thiospinel V2CuS4 (at 4.5 gigapascals) was studied in PBEsol, where its density of states within about 0.4 eV of the Fermi energy equals 0.758 states/eV per atom and its maximum spin magnetic moment on a single atom equals 0.000 Bohr magnetons.
Co4NbTa in R-3m, no. 166 (AFM stacking of FM (11-20) layers) was studied in BLYP, where its net magnetization equals 0.00 Bohr magnetons per atom.
GeSc2Te4 in Cccm, no. 66 was studied in PBEsol, where its atomic volume equals 27.9 A^3/atom.
Within MEAM (force field), wurtzite aluminum nitride in P63mc, no. 186 ((0001) in-plane biaxial strain of +0.75%) is found to have a strain-induced change in total energy of 1.288 meV atom⁻¹ and an avg. in-plane stress (+ = tension) of 2.582 GPa.